First-principles data

LAK predicts that hexagonal nickel selenide (+2% biaxial strain in the (11-20) plane) has a DOS near E_F (about ±0.2 eV) of 0.574 states/eV per atom.

r2SCAN gives Cu6GaPb (#25) (-3% uniaxial strain along [100]) a DOS near E_F (about ±0.2 eV) of 0.275 states/eV per atom.

PBE gives La2Sc2GeSi (#107) a DOS near E_F (about ±0.2 eV) of 1.238 states/eV per atom.

rev-vdW-DF2 predicts that shandite-type Ni3Sn2S2 (at 5 GPa) has a DOS near E_F (about ±0.2 eV) of 0.518 states/eV per atom.

PBEsol gives CoRhPt2Cu2 (Pmm2) a DOS near E_F (about ±0.2 eV) of 1.172 states/eV per atom, a spin polarization P close to the Fermi level of -35.98 % and a largest atomic spin magnetic moment of 1.866 Bohr magnetons.

PBEsol gives SrCaNi4As4 (#12) (+2% uniaxial strain along [100]) a DOS near E_F (about ±0.2 eV) of 0.538 states/eV per atom, a strain energy E_s of 2.049 meV atom⁻¹ and a uniaxial stress (tension positive) of 1.903 GPa.

PBEsol gives TaNiH (#38) a DOS near E_F (about ±0.2 eV) of 0.672 states/eV per atom and an average Fermi velocity of 4.373 10⁵ m/s.

PBE gives ZrTaMn (#74) (-1% biaxial strain in the (010) plane) a DOS near E_F (about ±0.2 eV) of 0.795 states/eV per atom, a strain energy E_s of 3.167 meV atom⁻¹ and an average in-plane normal stress (+ tensile, − compressive) of -2.780 GPa.

PBE predicts that ordered W0.75Mo0.25N (#25) (+1.6% biaxial strain in the (100) plane) has a DOS near E_F (about ±0.2 eV) of 0.530 states/eV per atom, a strain energy E_s of 11.07 meV atom⁻¹ and an average in-plane normal stress (+ tensile, − compressive) of 10.10 GPa.

optB88-vdW gives Ba2TiNbO6 (#123) a DOS near E_F (about ±0.2 eV) of 0.217 states/eV per atom.

SCAN predicts that HfNbCl6 (#225) has a DOS near E_F (about ±0.2 eV) of 0.692 states/eV per atom.

PBE gives Ta2V3C5 (P-6m2) a DOS near E_F (about ±0.2 eV) of 0.964 states/eV per atom.